Computed values

Calculations on CuO7TaW (Cc) with r2SCAN+rVV10 yield a theoretical density of 8.12 g/cc, an E_hull (compound itself excluded from the hull) of 69 meV atom⁻¹ and an E_coh of 6.21 eV atom⁻¹.
Calculations on HfRuW (P3m1) with r2SCAN yield a theoretical density of 15.54 g/cc, an E_hull (compound itself excluded from the hull) of 159 meV atom⁻¹, an E_coh of 7.29 eV atom⁻¹ and an electronic density of states at the Fermi level N(EF) of 0.23 per eV per atom.
With r2SCAN+rVV10, we obtain for CuNi4Se5 (C2/c) a theoretical density of 7.21 g/cc, an E_coh of 4.03 eV atom⁻¹ and an electronic density of states at the Fermi level N(EF) of 0.376 per eV per atom.
Calculations on Ca2SSi3 (R-3m) with r2SCAN yield a theoretical density of 2.45 g/cc, an E_hull (compound itself excluded from the hull) of 33 meV atom⁻¹ and an E_coh of 4.53 eV atom⁻¹.
Calculations on Co3Si5 (C2/m) with r2SCAN yield a theoretical density of 5.53 g/cc, an E_hull (compound itself excluded from the hull) of 26 meV atom⁻¹, an E_coh of 5.09 eV atom⁻¹ and an electronic density of states at the Fermi level N(EF) of 0.20 per eV per atom.
Calculations on CuK4Sb3 (I212121) with r2SCAN yield a theoretical density of 3.36 g/cc and an E_coh of 2.32 eV atom⁻¹.
With r2SCAN+rVV10, we obtain for stishovite (SiO2) (P42/mnm) a theoretical density of 4.29 g/cc and an E_coh of 6.47 eV atom⁻¹. As measured, SiO2 (P42/mnm) has a density of 4.287 g/cm³ (stishovite, calculated from cell) and a cohesive energy of 1809.7 kJ/mol (stishovite, 298 K, enthalpy of atomisation from thermochemical data).
With r2SCAN, we obtain for Ba3Mn3O7 (Cc) a theoretical density of 5.77 g/cc and an E_coh of 5.25 eV atom⁻¹.
With r2SCAN, we obtain for cubic diamond (C) a theoretical density of 3.54 g/cc. Experimentally, C (Fd-3m) has a density of 3.515 g/cm³ (diamond, 298 K).
With r2SCAN+U, we obtain for NiO5Pd2 (P-1) a theoretical density of 7.04 g/cc and an E_hull (compound itself excluded from the hull) of 37 meV atom⁻¹.
With r2SCAN+rVV10, we obtain for As2BeCdSn2 (P63mc) a theoretical density of 5.31 g/cc, an E_hull (compound itself excluded from the hull) of 277 meV atom⁻¹, an E_coh of 2.94 eV atom⁻¹ and an electronic density of states at the Fermi level N(EF) of 0.12 per eV per atom.
With r2SCAN, we obtain for Fe5O15Ta3 (C2/c) a theoretical density of 6.27 g/cc, an E_hull (compound itself excluded from the hull) of 120 meV atom⁻¹ and an E_coh of 6.11 eV atom⁻¹.